Calculated properties

| formula | space group | case | theory | remark | result |
|---|---|---|---|---|---|
| ordered Hf0.5Zr0.5O2 | Pc, #7 | Zn-on-Hf substitution, polar orthorhombic phase, Hf and Zr in alternate (001) planes, charge -1, spin 1/2, about C1 symmetry, nucleus: Zn with 6 O at 2.09 to 2.26 Å, part of the defect, 2.09 Å from the atom with the most spin | HSE06 | this charge is never the stable one | site spin magnetisation (Voronoi-cell integration) -0.003 electrons; integrated s spin density inside the atomic PAW sphere -0.004 electrons; integrated p spin density inside the atomic PAW sphere -0.004 electrons; atomic d spin population ρ_d (PAW sphere) 0.004 electrons |
| diamond cubic Si | Fd-3m | Pt on Si's site next to Sb on Si's site, charge 0, spin 1/2, about Cs symmetry, nucleus: Si with 4 Si at 2.35 to 2.37 Å, 3.85 Å from the atom with the most spin, mean of 2 alike | HSE06 | - | site spin magnetisation (Voronoi-cell integration) 0.044 electrons; integrated s spin density inside the atomic PAW sphere 0.004 electrons; integrated p spin density inside the atomic PAW sphere 0.013 electrons; atomic d spin population ρ_d (PAW sphere) 0.002 electrons |
| 4H-SiC | P63mc | C on Si's site next to Sc on Si's site, 4H polytype, charge 0, spin 1/2, on the hexagonal site of Si and the quasi-cubic site of Si, about Cs symmetry, nucleus: Sc with 4 C at 2.10 to 2.23 Å, part of the defect, 3.0 Å from the atom with the most spin | DD-PBE0 on HSE06 geometries | - | site spin magnetisation (Voronoi-cell integration) 0.009 electrons |
| monoclinic HfO2 | P21/c | Ba on Hf's site next to interstitial Li, charge 0, spin 1/2, about C1 symmetry, nucleus: Hf with 7 O at 2.00 to 2.35 Å, 2.13 Å from the atom with the most spin | r2SCAN on HSE06 geometries | this charge is never the stable one | site spin magnetisation (Voronoi-cell integration) -0.003 electrons |